Q: What does r²SCAN+rVV10 give for K3AuGe4 in Pmmn, orthorhombic?
A: The theoretical density is 4.24 g cm⁻³, the energy relative to competing phases is -47 meV/atom and the cohesive energy of the solid is 3.15 eV/atom.